Calculated properties

Calculations on Zn₅Al₄ (I4/mmm, no. 139) with DFT (r2SCAN) yield a reflectance trough wavelength of 600 nm and a reflectivity at the dip wavelength of 72 %.
With DFT (r2SCAN), we obtain for dilithium oxide (P4₂/mnm, no. 136) a r2SCAN band gap without spin-orbit coupling of 4.24 eV. In the lab, Li2O (Fm-3m) shows a band gap of 8.0 eV (single crystal).
With DFT (r2SCAN), we obtain for HfZn₂Ga₅ (C2/m, no. 12) an electronic DOS at the Fermi energy of 0.30 per eV per atom.
With DFT (r2SCAN), we obtain for La3NiSn3Ge2 (P-62m) a ρλ along the worst axis of 49.6 ×10⁻¹⁶ Ω m².
With r²SCAN+rVV10, we obtain for La₆PSe₃S₂ (C2/m, no. 12) an occupied Se 4p band center relative to the Fermi level of -4.25 eV, a S 3p orbital occupancy per atom of 4.5 and an occupied S 3p band center relative to the Fermi level of -4.71 eV.
With DFT (r2SCAN), we obtain for Ba₄CaZn (P4/mmm, no. 123) an elastic tensor component C11 of 26.2 GPa, an elastic tensor component C12 of 4.3 GPa, an elastic tensor component C13 of 7.0 GPa, an elastic tensor component C33 of 23.7 GPa, an elastic tensor component C44 of 8.7 GPa and an elastic tensor component C66 of 3.2 GPa.
With DFT (r2SCAN), we obtain for Li₈NpS₆ (R3̄, no. 148) a Np-site μ_spin magnitude (incl. SOC) of 2.78 μ_B and a net spin magnetic moment including spin–orbit interaction of 2.87 μB per formula unit.
With DFT (r2SCAN), we obtain for PdAuF5 (P-1) an effective mass of electrons of 4.20 m0.
With DFT (r2SCAN), we obtain for La₂FePtN (P4/mmm, no. 123) a La 5d orbital occupancy per atom of 2.0, an occupied La 5d band center relative to the Fermi level of -2.78 eV, a La 4f orbital occupancy per atom of 0.2, an occupied La 4f band center relative to the Fermi level of -2.51 eV, a Fe 3d orbital occupancy per atom of 6.5 and an occupied Fe 3d band center relative to the Fermi level of -2.89 eV.
Calculations on Na2TlAgF6 (R3) with DFT (r2SCAN) yield an energy offset between the first and second valence bands of 0.00 eV.
Calculations on RbAg₂MnBr₆ (P1, no. 1) with r²SCAN+U+rVV10 yield a minimum manganese–bromine bond distance d_min of 2.56 Å, a minimum silver–bromine bond distance d_min of 2.61 Å and a minimum rubidium–bromine bond distance d_min of 3.34 Å.
With r²SCAN+U+rVV10 shifted to the HSE06 gap, we obtain for MnGe₅Cl₁₂ (C2/m, no. 12) an optical absorption edge at 1 μm⁻¹ (direct transitions only) of 3.93 eV, a computed onset energy in excess of the band gap Eg of 0.44 eV, an optical absorption edge at 10 μm⁻¹ (direct transitions only) of 4.37 eV, an α_direct at λ = 589 nm of 0.00 per μm and a theoretical maximum power conversion efficiency of a 0.5 μm thick solar cell from direct absorption of 0.3 %.
Calculations on IrP₃O₉ (P1̄, no. 2) with r²SCAN+SOC yield a magnitude of the valence-band spin splitting of 0.00 meV, a coefficient α of the SOC-induced valence-band spin splitting of 0.00 eV Å, an energy separation of the spin-split conduction bands of 0.00 meV and a conduction band spin splitting parameter αc of 0.00 eV Å.
Calculations on C₆H₆NNaO₃S (P2₁/c, no. 14) with r²SCAN+rVV10 yield a bulk modulus divided by modulus of rigidity of 2.02, a longitudinal speed of sound of 3.83 km s⁻¹, a vt of 2.09 km s⁻¹, an average sound velocity of 2.33 km s⁻¹, a ΘD of 317 K and a minimum phonon thermal conductivity of 0.93 W/m·K.
Calculations on KCdAuS₂ (P2/c, no. 13) with r²SCAN+rVV10 yield a minimum gold–sulfur bond distance d_min of 2.31 Å, a minimum cadmium–sulfur bond distance d_min of 2.61 Å and a minimum potassium–sulfur bond distance d_min of 3.18 Å.
With DFT (r2SCAN), we obtain for Au₄SiP₈ (I4₁/a, no. 88) a ΔE_hull of 83 meV/atom, an atomization energy per atom of 3.58 eV atom⁻¹, a mass density of 7.16 g cm⁻³ and a formation energy per atom including spin-orbit coupling of -0.087 eV atom⁻¹.